DFT results

formula & system & method & remark & O 1s binding energy shift in the initial-state approximation, relative to the O mean in the pristine film [eV] & O 1s BE shift (initial state only, same atom, defective minus pristine) [eV] \\
\hline
amorphous multicomponent oxide with In, Ga and Zn cations in a mole ratio of 1:4:1 & O atom (bonded to 3 Ga; 3.44 Å from the defect) at an O vacancy (charge 0; the missing O was bonded to 3 Ga; nearest metals Ga at 1.5 Å, Ga at 1.6 Å, Ga at 2.6 Å, Ga at 3.5 Å and Zn at 3.5 Å) & r2SCAN meta-GGA & not checked against measurements; a learned potential made the glass; with the core hole its sign may differ & 0.42 & 0.14 \\
a-In-Zn-O (cation ratio In:Zn = 1:2) & O atom (bonded to 2 In and 2 Zn; 3.27 Å from the defect) at an O vacancy (charge +2; the missing O was bonded to 1 In and 3 Zn; nearest metals Zn at 2.0 Å, Zn at 2.1 Å, Zn at 2.5 Å, In at 2.8 Å and In at 2.9 Å) & r2SCAN meta-GGA & not checked against measurements; a learned potential made the glass; includes a lasting rearrangement of the glass; without the cell's charged background, about 0.2 eV higher per unit of positive charge; with the core hole its sign may differ & 0.73 & 0.56 \\
amorphous In-Ga-Zn oxide (In:Ga:Zn = 2:1:3) & O atom (bonded to 1 Ga and 3 Zn; 3.39 Å from the defect) at an O vacancy (charge +2; the missing O was bonded to 2 In and 1 Zn; nearest metals In at 2.3 Å, In at 2.5 Å, Zn at 2.8 Å, Ga at 2.9 Å and Ga at 3.0 Å) & r2SCAN meta-GGA & not checked against measurements; a learned potential made the glass; without the cell's charged background, about 0.2 eV higher per unit of positive charge; with the core hole its sign may differ & 0.42 & -0.14 \\
amorphous multicomponent oxide with In, Ga and Zn cations in a mole ratio of 3:1:2 & O atom (bonded to 3 In and 1 Zn; 3.35 Å from the defect) at an O vacancy (charge 0; the missing O was bonded to 2 In, 1 Ga and 1 Zn; nearest metals In at 1.7 Å, Ga at 1.8 Å, In at 2.7 Å, Zn at 2.7 Å and Ga at 3.6 Å) & r2SCAN meta-GGA & not checked against measurements; a learned potential made the glass; with the core hole its sign may differ & -0.34 & -0.26 \\
a-Ga-Zn-O (cation ratio Ga:Zn = 1:2) & O atom (bonded to 1 Ga and 2 Zn; 3.41 Å from the defect) at an O vacancy (charge +2; the missing O was bonded to 1 Ga and 3 Zn; nearest metals Ga at 2.1 Å, Zn at 2.3 Å, Zn at 2.4 Å, Zn at 2.5 Å and Zn at 3.2 Å) & r2SCAN meta-GGA & not checked against measurements; a learned potential made the glass; without the cell's charged background, about 0.2 eV higher per unit of positive charge; with the core hole its sign may differ & 0.52 & 0.23 \\
a-In-Ga-O (cation ratio In:Ga = 1:1) & O atom (bonded to 2 In and 2 Ga; 2.84 Å from the defect) at an O vacancy with one H 3.4 Å away (charge -1; as H on metal; the missing O was bonded to 3 In and 1 Ga; the metals nearest to the vacant site are In at 1.5 Å, In at 2.0 Å, Ga at 2.2 Å, In at 3.3 Å and Ga at 3.6 Å) & r2SCAN meta-GGA & not checked against measurements; a learned potential made the glass; metals trap two of the electrons, and in HSE06 such forms are almost never as stable as charge +1; without the cell's charged background, about 0.2 eV higher per unit of positive charge; with the core hole its sign may differ & 0.51 & 0.20 \\
amorphous-phase Ga₂O₃ & O atom (bonded to 3 Ga; 2.72 Å from the defect) at an O vacancy (charge 0; the missing O was bonded to 3 Ga; nearest metals Ga at 1.4 Å, Ga at 1.6 Å, Ga at 2.3 Å, Ga at 3.1 Å and Ga at 3.6 Å) & r2SCAN meta-GGA & not checked against measurements; a learned potential made the glass; with the core hole its sign may differ & 0.35 & -0.12 \\
amorphous In2O3 & O atom (bonded to 4 In; 3.07 Å from the defect) at an O vacancy (charge 0; the missing O was bonded to 4 In; nearest metals In at 2.0 Å, In at 2.1 Å, In at 2.3 Å, In at 2.8 Å and In at 3.4 Å) & r2SCAN meta-GGA & not checked against measurements; a learned potential made the glass; the structure isn't a minimum in HSE06; it may ionize in a larger cell; with the core hole its sign may differ & 0.14 & 0.23 \\